DFT results

Q: What does TASK on r²SCAN+rVV10 geometries give for γ-InSe (R3m) with Cd on 3.12% of the In sites (5.3×10²⁰ cm⁻³) (bulk layered crystal, periodic array of neutral dopants, site beside 3 Se and 1 In (in its layer's lower half, along z), at the undoped r2SCAN+rVV10 lattice, site symmetry 3m, no spin-orbit coupling) (remark: not checked against measurements; another form is close in energy, and other methods may prefer it)?
A: The hole Fermi energy (E_v − E_F) with the acceptors replaced by host atoms and their holes compensated by jellium is 0.324 eV.